Computed values

According to HSE06 ΔSCF on r²SCAN+rVV10 geometries, a C atom (bonded to O and W, and to N of the surface; C-O 1.29 Å, C-W 2.20 Å, C-surface N 1.44 Å) of intact adsorbed W(CO)6 on bare (10-10) face of AlN (adsorbate coverage of 1.08 per nm²) (remark: its lab check passed, but had no case like this; at best metastable, as a reacted form is lower; a bond of the surface opens; less sure, as electrons probably drifted into a level that the hole pulls down) has a C 1s core-level binding energy (CLBE, from the surface's pre-adsorption vacuum level, aligned to one measured peak) of 291.47 eV.

According to rev-vdW-DF2, CH3CH2O adsorbed on Rh(111) precovered with 2.5 Me-amd per nm² (1.57 nm² cell, Me-amd: N,N'-dimethylacetamidinate) has a Bader charge on the adsorbate (net) of -0.46 e, an adsorption-induced work function shift Δφ of -0.07 eV and a harmonic ν_max of the adsorbate of 3003 cm^-1.

According to DD-r²SCAN, the Cu_Al defect in AlAs (aluminum arsenide) (most stable configuration of each charge state) (remark: not checked against measurements) has a charge-state transition level (−/2−) referenced to the VBM of 1.22 eV, a linear pressure coefficient of ε(-1/-2) − E_VBM of 9 meV/GPa and a pressure coefficient of the (-1/-2) transition level relative to the conduction band, as depth below the CBM of -27 meV/GPa.

At the B3LYP-D4/C-PCM level, the third transition state in the aqueous cleavage of the Ge-Ge bond of Ge(GeH3)(OH)F-GeH3 (a cluster model of germanium) by HF (3 further explicit waters, etchant at 1 mol/L, associative path; at this point: H transfer) shows a Ge-Ge bond distance (bond to the leaving group) of 4.314 Å and an absolute value of the imaginary frequency of 720 cm^-1.

At the DD-PBE0 on HSE06 geometries level, Hf on Al's site next to Si on Al's site in α-Al2O3 (space group R-3c) (charge -1, spin 1/2, about C3 symmetry, nucleus: Si with 3 O at 1.87 Å, part of the defect and with the most spin) (remark: this charge is never the stable one; the isotropic part lacks core polarization) shows a ²⁹Si isotropic hf coupling (Axx + Ayy + Azz)/3 of -921 MHz and an axial spin-dipolar term b of the ²⁹Si A-tensor (A∥ = a_iso + 2b) of -60.2 MHz.

At the PBEsol level, N diffusion in bulk Ru (remark: the same calculation in r2SCAN missed its lab check) shows an E_mig (interstitial N) of 1.06 eV.

According to r²SCAN+rVV10, the etch step (*O)3Si(OSi(CH3)3) + HCl(g) → (*O)3SiCl + Si(CH3)3(OH)(g) (HCl replacing OSi(CH3)3) on trimethylsilylated amorphous SiO2 (2.1 OSi(CH3)3 nm⁻², 2.1 OH nm⁻²) (at the silicon atom originally bound to oxygen at 1.59, 1.61, 1.65 and 1.65 Å, with the 1.59 Å bond being cleaved, 1.45 nm² slab model) (remark: this method missed its lab check on barriers; a higher saddle may lie on the way; one patch of a glass that a learned potential made; one site of one small amorphous model; the saddle covers only a later part of the step; the saddle covers only part of the step) has a transition-state energy relative to the adsorbed products of 0.83 eV.

At the PBEsol ΔSCF on HSE06 geometries level, a Ge atom (bonded to 3 Si at 2.42 to 2.59 Å and 1 Ge at 2.43 Å; 3.6 Å from the defect's centre; 6.5 Å into the Si0.75Ge0.25 from the other interface) at a Si vacancy (charge -1; spin moment 1 μB; 8.9 Å into the Si0.75Ge0.25 from the interface) in a stack of SiO2 on Si0.75Ge0.25(001) strained to Si (remark: atoms' shifts narrowly missed their lab check; one small model of the interface; the alloy is an ordered stand-in; the mean of any spin-split line) shows a Ge 2p core-level shift relative to the mean binding energy inside defect-free Si0.75Ge0.25 of -0.45 eV.